Calculated properties

crystal & space group & functional & B$_{0}$ [GPa] \\
\hline
YCo$_{3}$NiB (yttrium cobalt nickel boride) & P6/mmm & SevenNet-l3i5 (machine-learned potential) & 170 \\